Crystal; Case; Functional; Remark; Result
bare AlN (10-10) substrate; Cl atom (bonded to Al of the surface) of reacted SiMe3Cl (split into C3H9Si (on Al and N) and Cl (on Al)), surface concentration Γ = 1.08 nm⁻²; r2SCAN+rVV10; other products may be lower; "Cl(adsorbate)-Al(surface) bond distance 2.16 Å; height above the topmost non-hydrogen atom of the adsorbate-free surface 2.1 Å"
Mo(110) with one threefold-site O atom per two top-layer Mo atoms (2×1 periodicity); Cl atom (bonded to Al) of intact adsorbed AlCl3, surface concentration Γ = 0.89 nm⁻²; r2SCAN+rVV10; at best metastable, as a reacted form is lower; "bonded Cl–Al distance 2.07 Å; height above the topmost non-hydrogen atom of the adsorbate-free surface 3.4 Å"
(0001) surface of β-Si3N4 with NH2 and NH coverages of 6.0 and 6.0 nm⁻²; "Cl atom (bonded to Al; accepting an H bond from N; one of 2 alike) of intact adsorbed AlMeCl2, surface concentration Γ = 0.67 nm⁻²"; r2SCAN+rVV10; -; "bonded Cl–Al distance 2.16 Å; H-bond distance as acceptor, measured to the H on the donor N 2.56 Å; height above the topmost non-hydrogen atom of the adsorbate-free surface 2.4 Å"
dried amorphous SiO2 surface with strained, exposed Si and a free OH density of 1.4 nm⁻²; "Cl atom (in CH3AlCl; bonded to Al; accepting an H bond from O) of reacted AlMe2Cl (split into CH3AlCl (on O) and CH3 (on Si)), surface concentration Γ = 0.69 nm⁻²"; r2SCAN+rVV10; "one small patch, and a learned potential made the glass; the surface is metastable, as it has a lower form; other products may be lower"; "bonded Cl–Al distance 2.10 Å; H-bond distance as acceptor, measured to the H on the donor O 2.42 Å; height above the topmost non-hydrogen atom of the adsorbate-free surface 0.3 Å"